Q: What does r2SCAN+rVV10 give for a free-standing (-111) slab of monoclinic (P21/c) Hf0.5Zr0.5O2 with 2 cation layers (Hf and Zr alternating plane by plane, 4 surface O swapped for 2 F apiece on each side of a cell of area 44 Å²) (remark: not checked against measurements; it may have no barrier to the lower form; only metastable)?
A: The energy relative to the most stable structure found for this film is 86 meV per cation.